{"formula": "HfZrO4", "sg": "P-4m2", "case": "F substituting for O (next to 2 Zr), 6.25% F", "xc": "DFT-PBEsol", "remark": "doubtful", "net spin moment of the cell [μB]": 0.956}
{"formula": "HfMoN2", "sg": "P-6m2", "xc": "PET-OMat-S (machine-learned potential)", "remark": "without LO-TO splitting", "highest zone-center phonon frequency [cm⁻¹]": 561}
{"formula": "CuPt-ordered InGaAs2", "sg": "R3m", "case": "(11-20) surface, 6.2 Å film", "xc": "DFT-PBEsol", "electron affinity [eV]": 4.7}
{"formula": "quartz (SiO2)", "sg": "P3221", "case": "(0001) facet, 5.5 Å slab", "expt.": "SiO2 (amorphous): ionisation energy 9.4 eV", "xc": "HSE06@PBE", "ionization potential [eV]": 9.6}
{"formula": "CaAu2Cd", "sg": "Fm-3m", "case": "(1 1 0) facet, 9.7 Å slab", "xc": "DFT-PBEsol", "surface energy [J/m²]": 0.7}
{"formula": "NaCl-type CsI", "case": "(1 1 0) facet, 5.4 Å slab", "expt.": "CsI (Pm-3m): electron affinity 0.1 eV", "xc": "PBE+D3(BJ)", "electron affinity [eV]": 1.5}
{"formula": "WGeSi", "sg": "Cmmm", "case": "neutral Si-on-W antisite (next to 4 Ge and 6 Si), 36-atom cell, from the pure elements", "xc": "MACE-MPA-0 (machine-learned potential)", "formation energy [eV]": 3.3}
{"formula": "Ga2SeS", "sg": "P-6m2", "xc": "WC", "calculated band gap [eV]": 0.9}